Formula & System & Theory & Remark & Result \\
\hline
HfO$_2$(-111) (monoclinic, hydroxylated, terminal OH 2.3/nm², bridging OH 2.3/nm²) & reaction O-[C3H9Si]* + Ru(EtCp)2 → O-Ru(EtCp)* + [C3H9Si]EtCp (Ru(EtCp)2 = bis(ethylcyclopentadienyl)ruthenium) at a full inhibitor layer of (dimethylamino)trimethylsilane (bound by SiMe3(NMe2) + H* → SiC3H9* + C2H7N; 3.1 per nm²), 1.31 nm² supercell & ωB97M-V//r2SCAN+rVV10 & not checked against measurements; crowded by its periodic images; from a constrained structure, not a true saddle & activation energy E$_a$ referenced to the adsorbed state 6.16 eV \\
bare Ru(0001) & reaction C3H7O* + H2O → iPrOH + OH* at a full inhibitor layer of isopropanol (bound by iPrOH → C3H7O* + ½ H2; 3.8 per nm²), 1.57 nm² cell, gas at 10 Pa & transition-state theory on optB88-vdW//r2SCAN+rVV10 & r2SCAN+rVV10 missed its lab check on layers' densities and losses; a lower path may exist; a structure isn't fully relaxed; includes a rearrangement of the surface & Arrhenius activation energy of the reaction from the adsorbed state at 250 °C 0.62 eV; log10 of the forward rate constant from the adsorbed state (s⁻¹) at 250 °C 7.3 \\
clean TiN (100) facet & reaction [C5H7O2]* + WF6 → F* + [C5H7O2]WF5* at a full inhibitor layer of acetylacetone (enol) (bound by Hacac → C5H7O2* + ½ H2; 3.4 per nm²), less one molecule per cell,, 1.78 nm² periodic slab, gas held at 10 Pa & transition-state theory on rev-vdW-DF2//r2SCAN+rVV10 & not checked against measurements; from a constrained structure, not a true saddle; its electronic state is in doubt; the adsorbed precursor is ionized, so this holds only at about one per cell; with estimated vibrations & log10 of the forward rate constant from the adsorbed state (s⁻¹) at 400 °C 4.3 \\
clean tungsten (110) surface & reaction [C6H5N]H* + Hf(NMe2)4 → [C6H5N]Hf(NMe2)3* + HNMe2 (Hf(NMe2)4 = tetrakis(dimethylamido)hafnium) at a full inhibitor layer of aniline (bound by aniline → C6H6N* + ½ H2; 2.7 per nm²), less one molecule per cell,, 1.48 nm² supercell & r2SCAN+rVV10 & - & q$_{Bader}$ of the reacting H atom at the transition state 0.49 e; q$_{Bader}$ of the reacting Hf atom at the transition state 2.38 e \\
bare Cu(111) & tricarbonyl(1,3-cyclohexadiene)ruthenium adsorbed on a full inhibitor layer of aniline (bound by aniline → C6H6N* + ½ H2; 5.4 per nm²), less one molecule per cell,, 1.48 nm² cell & r2SCAN+rVV10 & not checked against measurements & ΔE$_{ads}$ for the molecularly adsorbed state (negative = stable) -0.51 eV \\
a-SiO$_2$ with an OH site density of 4.1 sites/nm² & reaction O-H* + Cu(hfac)2 → O-Cu(hfac)* + Hhfac (Cu(hfac)2 = bis(hexafluoroacetylacetonato)copper) at a full inhibitor layer of (dimethylamino)trimethylsilane (bound by SiMe3(NMe2) + H* → SiC3H9* + C2H7N; 2.8 per nm²), 1.45 nm² periodic slab, gas held at 10 Pa & transition-state theory on r2SCAN+rVV10 & not checked against measurements; one patch of a glass that a learned potential made; the slab has a lower form; with estimated vibrations & log k$_b$ (base 10, backward reaction, s⁻¹) at 250 °C 11.6; log10 of the reaction probability at 250 °C -19.0 \\